First-principles data

Q: What does r2SCAN+SOC give for CaCoNiAs2 (space group #119)?
A: The magnetic anisotropy constant K is 0.46 MJ/m³, the magnetic anisotropy energy (MAE) is 0.23 meV per magnetic atom, the μ₀H_a is 4.8 T, the magnetic hardness parameter κ is 3.16 and the upper limit of the energy product is 11 kJ/m³.

Task: estimate the r2SCAN+SOC result for VRhPdCu (space group #99).
Answer: magnetic anisotropy constant K 1.50 MJ/m³ and magnetic anisotropy energy (MAE) 0.51 meV per magnetic atom

Q: What does r2SCAN+SOC give for FeCl2F (space group Pnna)?
A: The magnetic anisotropy constant K is 0.12 MJ/m³ and the magnetic anisotropy energy (MAE) is 0.057 meV per magnetic atom.

Q: What does r2SCAN+SOC give for CoPd9Cu2 (space group P4/mmm)?
A: The magnetic anisotropy constant K is 0.44 MJ/m³, the magnetic anisotropy energy (MAE) is 0.47 meV per magnetic atom, the μ₀H_a is 3.8 T, the magnetic hardness parameter κ is 2.58 and the upper limit of the energy product is 17 kJ/m³.

Task: estimate the r2SCAN+SOC result for Hf2CoGa (space group #11).
Answer: magnetic anisotropy constant K 0.21 MJ/m³ and magnetic anisotropy energy (MAE) 0.089 meV per magnetic atom

Task: estimate the r2SCAN+SOC result for Nb2Co3Ru3 (space group #47).
Answer: magnetic anisotropy constant K 0.034 MJ/m³ and magnetic anisotropy energy (MAE) 0.0077 meV per magnetic atom

Q: What does r2SCAN+SOC give for Ni6InAl (space group P4/mmm)?
A: The magnetic anisotropy constant K is 0.034 MJ/m³.

Task: estimate the r2SCAN+SOC result for CrPt9Sn2 (space group P4/mmm).
Answer: magnetic anisotropy constant K 3.65 MJ/m³, magnetic anisotropy energy (MAE) 4.3 meV per magnetic atom, μ₀H_a 45 T, magnetic hardness parameter κ 10.59 and upper limit of the energy product 8 kJ/m³